Computed values

compound  symmetry  functional  volume [Å³/atom]
Cd31VSe32  C2/m  r2SCAN meta-GGA  23
Hg8Cd7PdO16  C2/m  HSE06 hybrid DFT  16